Computed values

Task: estimate the r²SCAN+rVV10 result for the reaction O-H* + CoCp2 → O-Co(C5H5)* + CpH (first ligand exchange) on OH-terminated α-cristobalite SiO2(101), 4.9 single SiOH/nm² (periodic surface cell, 1.63 nm²).
Answer: zero-point correction to the activation barrier (from the adsorbed state) -0.13 eV, zero-point correction to the transition-state energy (relative to the separated reactants) -0.12 eV and zero-point correction to the adsorption energy before reaction 0.01 eV

Task: estimate the r²SCAN+rVV10 result for the etch step (*Si)2(*SiH)SiF + HF(g) + H2O(g) → (*Si)(*SiH)SiF2 + *SiH + H2O(g) (HF breaking the Si-Si back bond, with H2O as the proton's relay; biaxially strained by -2%) on (2×1) Si(100) with one hydrogen atom chemisorbed on each atom of the surface dimers (supercell cross-section 1.14 nm²) (remark: the saddle covers only a later part of the step).
Answer: zero-point correction to the activation barrier (from the adsorbed state) -0.09 eV and zero-point correction to the transition-state energy (relative to the separated reactants) 0.07 eV